First-principles data

With DFT-r2SCAN, we obtain for Ta5Sc in Cmmm, #65 (lattice fixed to that of ScMo5) an electron-phonon coupling strength λ of 1.729 and a 300 K electron mean free path of 1.525 nm.
With DFT-r2SCAN, we obtain for TiSiTa2C4 in P2/m, #10 an electron-phonon coupling strength λ of 0.687 and a 300 K electron mean free path of 4.403 nm.
Calculations on rutile ruthenium oxide (applied [110]–[001] shear of +1.8%) with DFT-r2SCAN yield an electron-phonon coupling strength λ of 0.630 and a 300 K electron mean free path of 5.419 nm.
With DFT-r2SCAN, we obtain for Mo3Ti5 in Cmmm, #65 an electron-phonon coupling strength λ of 0.983 and a 300 K electron mean free path of 2.007 nm.
Calculations on TaNbMo6 in Amm2 with DFT-r2SCAN yield an electron-phonon coupling strength λ of 0.256 and a 300 K electron mean free path of 18.19 nm.
Calculations on Ti3LiAl2 in Cmmm (on the lattice of Ti3ZnAl2) with DFT-PBEsol yield an electron-phonon coupling strength λ of 0.388 and a 300 K electron mean free path of 3.704 nm.
With DFT-r2SCAN, we obtain for W2NbCN2 in Amm2, #38 an electron-phonon coupling strength λ of 0.579 and a 300 K electron mean free path of 5.359 nm.
Calculations on CoPtO2 delafossite (applied [1-100]–[11-20] shear of +1.5%) with DFT-PBEsol yield an electron-phonon coupling strength λ of 0.066 and a 300 K electron mean free path of 54.94 nm.
Calculations on PdCuS2 in Pmna (on the lattice of PtCuS2) with DFT-r2SCAN yield an electron-phonon coupling strength λ of 0.219 and a 300 K electron mean free path of 9.163 nm.
With DFT-r2SCAN, we obtain for PdZr3 in Pm-3n, #223 (remark: doubtful) an electron-phonon coupling strength λ of 1.391 and a 300 K electron mean free path of 1.258 nm.
With DFT-r2SCAN, we obtain for RhTa in P2_1/m, #11 an electron-phonon coupling strength λ of 0.621 and a 300 K electron mean free path of 5.308 nm.
With DFT-PBEsol, we obtain for MoNb3Si2Ge2 in Pmm2, #25 (remark: doubtful) an electron-phonon coupling strength λ of 0.593 and a 300 K electron mean free path of 4.870 nm.
Calculations on SnAuIn in F-43m, #216 (lattice fixed to that of InNiSn) with DFT-PBEsol yield an electron-phonon coupling strength λ of 0.350 and a 300 K electron mean free path of 15.22 nm.
Calculations on AuCaSr3 in Pm-3m, #221 with DFT-r2SCAN yield an electron-phonon coupling strength λ of 0.176 and a 300 K electron mean free path of 13.69 nm.
Calculations on ditungsten nitride in Pnnm, #58 with DFT-r2SCAN yield an electron-phonon coupling strength λ of 1.077 and a 300 K electron mean free path of 2.445 nm.
With DFT-r2SCAN, we obtain for dihafnium nitride in Pnnm, #58 an electron-phonon coupling strength λ of 0.407 and a 300 K electron mean free path of 5.904 nm.
Calculations on ordered PdGe0.5Si0.5 in Pmc2_1, #26 with DFT-r2SCAN yield an electron-phonon coupling strength λ of 0.323 and a 300 K electron mean free path of 10.42 nm.
With DFT-r2SCAN, we obtain for W2Mo in Cmme, #67 (lattice fixed to that of TaW2) an electron-phonon coupling strength λ of 0.337 and a 300 K electron mean free path of 13.57 nm.
Calculations on W3V in Immm, #71 with DFT-r2SCAN yield an electron-phonon coupling strength λ of 0.174 and a 300 K electron mean free path of 24.23 nm.
With DFT-r2SCAN, we obtain for Hf2ZrTiSi2 in Fmm2 an electron-phonon coupling strength λ of 0.241 and a 300 K electron mean free path of 9.143 nm.
With DFT-r2SCAN, we obtain for ordered MoGe0.25Si1.75 in Pmm2, #25 an electron-phonon coupling strength λ of 0.089 and a 300 K electron mean free path of 36.34 nm.
Calculations on V6CN5 in Amm2, #38 with DFT-r2SCAN yield an electron-phonon coupling strength λ of 0.191 and a 300 K electron mean free path of 13.43 nm.
Calculations on rutile-type osmium(IV) oxide (applied [110]–[001] shear of +5.4%) with DFT-PBEsol yield an electron-phonon coupling strength λ of 0.717 and a 300 K electron mean free path of 5.673 nm.
With DFT-r2SCAN, we obtain for Al2GaCuSc3Ge2 in Amm2, #38 an electron-phonon coupling strength λ of 0.389 and a 300 K electron mean free path of 5.859 nm.
Calculations on GaPtMo6 in Pm-3, #200 with DFT-r2SCAN yield an electron-phonon coupling strength λ of 0.443 and a 300 K electron mean free path of 4.119 nm.
With DFT-PBEsol, we obtain for Pt2Au in Immm an electron-phonon coupling strength λ of 0.363 and a 300 K electron mean free path of 9.093 nm.
With DFT-PBEsol, we obtain for L12 Pt3In in Pm-3m an electron-phonon coupling strength λ of 0.396 and a 300 K electron mean free path of 5.658 nm.
With DFT-PBEsol, we obtain for Mo2Ru3Ag2Rh in Amm2 (on the lattice of Mo2Ru3Ir2Rh) an electron-phonon coupling strength λ of 0.395 and a 300 K electron mean free path of 6.013 nm.
Calculations on Ag3Ru3W2 in Amm2, #38 (lattice fixed to that of W2Ru3Ir3) with DFT-r2SCAN yield an electron-phonon coupling strength λ of 0.333 and a 300 K electron mean free path of 4.888 nm.
Calculations on Ag3Ru3MoW in Amm2, #38 (lattice fixed to that of WMoRu3Ir3) with DFT-r2SCAN yield an electron-phonon coupling strength λ of 0.359 and a 300 K electron mean free path of 4.917 nm.
Calculations on WVGe2Si2 in C2/m, #12 with DFT-r2SCAN yield an electron-phonon coupling strength λ of 0.219 and a 300 K electron mean free path of 10.37 nm.
With DFT-r2SCAN, we obtain for Ti3VC2Ga2 in P3m1, #156 (remark: doubtful) an electron-phonon coupling strength λ of 0.431.